[HSE06 hybrid DFT] PbBrCl (Pnma): computed minimum direct energy gap = 4.55 eV
[r2SCAN meta-GGA] NaI (P63/mmc): computed minimum direct energy gap = 4.19 eV [lab value: NaI (Fm-3m): band gap = 5.9 eV]